Computed values

| Formula | Space group | Method | Result |
|---|---|---|---|
| KCu₅Te₄ | I4mm | r2SCAN+rVV10 | mass per unit volume 6.50 g cm⁻³; formation energy with respect to competing phases 18 meV atom⁻¹; cohesion energy 3.42 eV atom⁻¹; DOS at the Fermi level 0.38 per eV per atom |
| NiRuGe₂ | P2₁ | r²SCAN | mass per unit volume 9.44 g cm⁻³; formation energy with respect to competing phases 70 meV atom⁻¹; cohesion energy 4.91 eV atom⁻¹; DOS at the Fermi level 0.13 per eV per atom |
| PbZn₂₆S₂₇ | F4̄3m | r²SCAN | mass per unit volume 4.25 g cm⁻³; formation energy with respect to competing phases 32 meV atom⁻¹; cohesion energy 3.18 eV atom⁻¹ |
| L12 ScIr3 | Pm-3m | r²SCAN | mass per unit volume 17.16 g cm⁻³; formation energy with respect to competing phases 6 meV atom⁻¹; cohesion energy 7.01 eV atom⁻¹; DOS at the Fermi level 1.07 per eV per atom |